Simulation summary

At the PBEsol level, HfVTi2O8 (Cmmm, orthorhombic) (using the HfNbTi2O8 cell parameters) (remark: doubtful) shows a near-Fermi-level density of states (DOS, window half-width ≈ 0.4 eV) of 0.280 states/eV per atom and a spin polarisation near the Fermi level of 93.84 %.
According to r2SCAN, Ta3Nb2N5 (Amm2) (+1% biaxial strain in the (001) plane, other dimensions held) has an avg. NN distance rNN of 2.232 Å, a shortest Nb–X distance (X in the first shell) of 2.253 Å and a longest Nb–neighbour distance in the first coordination sphere of 2.262 Å.
According to LDA, a sheet of InGaS2 has a theoretical lowest direct band-gap energy E_dir of 2.228 eV.
According to GW (G0W0@PBEsol), SiGe (P21/m) (+2% biaxial strain in the (001) plane) has a theoretical bandgap energy of 0.8 eV. Measurements on Si0.5Ge0.5 (alloy, amorphous) find an optical gap of 1.45 eV (film, hydrogenated a-Si,Ge:H, about 50 at.% Ge, glow discharge, Tauc plot).
At the r2SCAN level, ZnCdGaAl3O8 (R3m, rhombohedral) (+1.5% isotropic strain within the (0001) plane) shows a lowest optical-branch frequency at the BZ center (negative for an imaginary mode) of 149.1 1/cm.
According to MACE-MPA-0 (machine-learned potential), Pb2HfNbO6 (P4/mmm, tetragonal) has an elastic stiffness constant C44 of 39.39 GPa, a Poisson's ratio from the Hill-averaged bulk and shear moduli of 0.348, a longitudinal acoustic velocity (polycrystalline average) of 5.107 km s⁻¹, a S-wave velocity of the polycrystalline material of 2.464 km s⁻¹ and a θD from elastic constants of 340.8 K.
According to rev-vdW-DF2, cubic SrTiO3 (Pm-3m, cubic) (under uniaxial strain of +1% in the [111] direction) has a ΔE vs. the undeformed cell of 1.067 meV/atom and a uniaxial stress (tension positive) of 2.809 GPa.
At the MACE-MPA-0 (machine-learned potential) level, Al3P2As (Cm, monoclinic) shows a mean atomic volume of 22 Å^3/atom.